Calculations on fluorine at the oxygen position in Ba3Nb2O2(PO4)4 [#2] (Wyckoff position 2i (0.23, 0.57, 0.6)) with r2SCAN with HSE06 band edges yield a unpaired electrons (charge +1) of 0.00 and a unpaired electrons (charge 0) of 1. With r2SCAN with HSE06 band edges, we obtain for fluorine at the oxygen position in alpha-MgSO4 (Wyckoff site 8f, x = 0, y = 0.25, z = 0.06) a unpaired electrons (charge +1) of 0.00, a unpaired electrons (charge 0) of 1 and a unpaired electrons (charge -1) of 0.00. Calculations on a vacancy on the sodium sublattice in Na3SbO3 [#217] with r2SCAN with HSE06 band edges (remark: further charges may be stable) yield a unpaired electrons (charge 0) of 1 and a unpaired electrons (charge -1) of 0.00. Calculations on a vacancy on the magnesium sublattice in MgSe2O5 [#60] with r2SCAN with HSE06 band edges yield a unpaired electrons (charge +2) of 2, a unpaired electrons (charge -1) of 1 and a unpaired electrons (charge -2) of 0.00. With r2SCAN with HSE06 band edges, we obtain for a vacancy on the gallium sublattice in CuAu-ordered Ga0.5Al0.5N [#115] a unpaired electrons (charge -2) of 1 and a unpaired electrons (charge -3) of 0.00. With r2SCAN with HSE06 band edges, we obtain for a rubidium-on-lithium antisite in Rb2Li14Pb3O14 [#71] (Wyck. 16o, x/a = 0.23, y/b = 0.34, z/c = 0.13) a unpaired electrons (charge +2) of 0.00, a unpaired electrons (charge +1) of 1 and a unpaired electrons (charge 0) of 0.00. Calculations on Ga on Ge's site in GeSe2 [Fdd2] (site 8a at 0 0 0) with r2SCAN+rVV10 with HSE06 band edges (remark: further charges may be stable) yield a unpaired electrons (charge 0) of 1 and a unpaired electrons (charge -1) of 0.00. With r2SCAN with HSE06 band edges, we obtain for a vacancy on the boron sublattice in orthorhombic BiB3O6 (4a (0.0, 0.82, 0.08)) (remark: further charges may be stable) a unpaired electrons (charge +3) of 0.00, a unpaired electrons (charge +1) of 0.00, a unpaired electrons (charge 0) of 1, a unpaired electrons (charge -1) of 0.00 and a unpaired electrons (charge -3) of 0.00. With r2SCAN with HSE06 band edges, we obtain for germanium at the phosphorus position in AlSiP3 [#62] (8d site (0.11, 0.06, 0.61)) a unpaired electrons (charge 0) of 1 and a unpaired electrons (charge -1) of 0.00. Calculations on carbon at the oxygen position in Mg2Pt3O8 [#12] (Wyckoff position 4i (0.1, 0, 0.36)) with r2SCAN with HSE06 band edges (remark: further charges may be stable) yield a unpaired electrons (charge 0) of 0.00 and a unpaired electrons (charge -1) of 1. Calculations on an antimony-on-tellurium antisite in ScSb3Te6 [#166] (6c (0, 0, 0.21)) with r2SCAN+rVV10 with HSE06 band edges yield a unpaired electrons (charge 0) of 1 and a unpaired electrons (charge -1) of 0.00. With r2SCAN+rVV10 with HSE06 band edges, we obtain for Te on As's site in orthorhombic SiAs2 [Pbam] (site 4h at 0.1 0.61 0.5) (remark: further charges may be stable) a unpaired electrons (charge +1) of 0.00 and a unpaired electrons (charge 0) of 1. With r2SCAN with HSE06 band edges, we obtain for chromium at the zinc position in ordered Cd0.2Zn0.8O [#119] (at (0, 0, 0.39) on a 4e lattice site) (remark: further charges may be stable) a unpaired electrons (charge +3) of 1 and a unpaired electrons (charge +2) of 2. With r2SCAN with HSE06 band edges, we obtain for Si on V's site in Sr2VN3 [C2/c] (remark: further charges may be stable) a unpaired electrons (charge 0) of 1 and a unpaired electrons (charge -1) of 0.00. Calculations on titanium at the niobium position in double perovskite Ba2InNbO6 with r2SCAN with HSE06 band edges (remark: further charges may be stable) yield a unpaired electrons (charge +1) of 0.00, a unpaired electrons (charge 0) of 1 and a unpaired electrons (charge -1) of 0.00. With r2SCAN with HSE06 band edges, we obtain for chlorine at the oxygen position in Ga4TiO8 [#12] (Wyckoff position 4i (0.44, 0, 0.08)) (remark: further charges may be stable) a unpaired electrons (charge +1) of 0.00 and a unpaired electrons (charge 0) of 1. Calculations on fluorine at the selenium position in RuPSe [#14] with r2SCAN with HSE06 band edges yield a unpaired electrons (charge +1) of 0.00, a unpaired electrons (charge 0) of 1 and a unpaired electrons (charge -1) of 0.00. Calculations on a hydrogen interstitial in ScVO4 [#63] with r2SCAN with HSE06 band edges yield a unpaired electrons (charge +1) of 0.00 and a unpaired electrons (charge 0) of 1. Calculations on lanthanum at the barium position in BaZrO3 [#140] with r2SCAN with HSE06 band edges (remark: further charges may be stable) yield a unpaired electrons (charge +1) of 0.00 and a unpaired electrons (charge 0) of 1. With r2SCAN with HSE06 band edges, we obtain for a vacancy on the silicon sublattice in breyite (CaSiO3) [#2] (Wyckoff position 2i (0.27, 0.77, 0.98)) (remark: further charges may be stable) a unpaired electrons (charge -4) of 0.00. With r2SCAN with HSE06 band edges, we obtain for a native phosphorus interstitial in wurtzite BP a unpaired electrons (charge +1) of 0.00, a unpaired electrons (charge 0) of 1 and a unpaired electrons (charge -1) of 0.00. Calculations on a vacancy on the gallium sublattice in Ga7BN8 [#8] (at (0.34, 0.24, 0.17) on the 4b Wyckoff position) with r2SCAN with HSE06 band edges (remark: further charges may be stable) yield a unpaired electrons (charge +2) of 1, a unpaired electrons (charge +1) of 0.00, a unpaired electrons (charge 0) of 1, a unpaired electrons (charge -2) of 1 and a unpaired electrons (charge -3) of 0.00. Calculations on C on O's site in BiO(IO3) [Pca21] (site 4a at 0.15 0.7 0.23) with r2SCAN+rVV10 with HSE06 band edges (remark: further charges may be stable) yield a unpaired electrons (charge +4) of 0.00, a unpaired electrons (charge +2) of 0.00, a unpaired electrons (charge -1) of 1 and a unpaired electrons (charge -2) of 0.00. With r2SCAN with HSE06 band edges, we obtain for Cs vacancy in CsCdP3O9 [Pnma] (remark: further charges may be stable) a unpaired electrons (charge 0) of 1 and a unpaired electrons (charge -1) of 0.00.